Formula, Space group, Case, Theory, Largest phase-matched effective d at 1064 nm [pm/V], Phase-matched d²/n³ at 1064 nm [pm²/V²], Powder's d at 1064 nm [pm/V], Largest d for like polarisations at 1064 nm [pm/V]
triclinic CsLiBe2I3BrCl2, P1, wavelength: 1064, "at 1064 nm, r2SCAN carried to HSE06's gap by Miller's rule", 1.28, 0.29, 1.75, 3.69
Cs8Zn3BeTi4O16, C2, wavelength: 1064, "at 1064 nm, r2SCAN carried to HSE06's gap by Miller's rule", 0.00, 0.00, 3.72, 5.13